Simulation summary

compound	system	functional	remark	vacancy exchange barrier with a neighboring Ta vacancy [eV]
Ru_Ta in a-Ru50Ta50	mean across local environments, one per site	r²SCAN	not checked against measurements; a learned potential made the glass; only 1 site gave a value; sites were chosen for an easy hop of the host's atom	1.44
Y on Ta's site in amorphous Ru37Ta37N26	mean over sites	RPBE on r2SCAN geometries	not checked against measurements; a learned potential made the glass; only 2 sites gave a value; sites were chosen for an easy hop of the host's atom	0.42